DFT results

- aluminum nitride AlN, defect pair of Hf incorporated on the Al sublattice and Mg incorporated on the Al sublattice (Hf_{Al}–Mg_{Al}), charge -1, spin 1/2, about Cs symmetry, nucleus: N with 4 Al at 1.87 to 1.90 Å, 3.55 Å from the atom with the most spin: HSE isotropic hyperfine parameter A_iso of ¹⁴N 25.6 MHz, dipolar hyperfine coupling T of ¹⁴N (A∥ = A_iso + 2T) 1.55 MHz, N↑ − N↓ in the atom's Voronoi cell 0.046 electrons, spin-up minus spin-down s occupation in the atom's PAW sphere 0.008 electrons, local p-channel spin population (PAW-sphere projection) 0.019 electrons